First-principles data

Compound & Symmetry & Case & Method & Remark & Result \\
\hline
Ru$_4$CoNiAl$_6$ & Cmmm & - & SevenNet-0 (machine-learned potential) & - & shear modulus (Hill average) 53.86 GPa; Young's modulus (Hill average) 146.1 GPa; Poisson's ratio (Hill average) 0.356; longitudinal speed of sound in a polycrystal 5.781 km/s; transverse speed of sound in a polycrystal 2.732 km/s; elastic Debye temperature 388.1 K \\
SnO$_2$ & - & (001) thin film, about 8 Å thick & SCAN & - & ionization potential 7.61 eV \\
ordered MgSe$_{0.25}$Te$_{0.75}$ & P3m1 & (11-20) surface, 4.5 Å film & DFT-PBE & - & ionization potential 6.01 eV \\
Ga$_2$AlP$_2$Sb & Imm2 & Pb$_{Ga}$ (next to 2 P and 2 Sb), under -2.25% of biaxial strain in the (001) plane ({001} on the underlying tetragonal axes), 1 in 10 & DFT-r2SCAN & doubtful & net spin moment of the cell 0.907 μB \\